Calculated properties

When ZnCd2MgO4 (C2/m) is calculated with MACE-MPA-0 (machine-learned potential), the Voigt–Reuss–Hill shear modulus is 54.72 GPa, the Young's modulus E in the Hill approximation is 145.0 GPa, the Poisson's ratio ν_H in the Hill approximation is 0.325, the longitudinal sound velocity v_l (polycrystalline) is 5.608 km s⁻¹, the aggregate shear-wave velocity V_S is 2.856 km s⁻¹ and the Debye temperature from elastic constants is 419.6 K.
We ran MS-PBEl on As_Si in AgSrSi (P6_3/mmc) (1/8 substitution) and found that its density of states within about 0.4 eV of the Fermi energy is 0.618 states/eV per atom.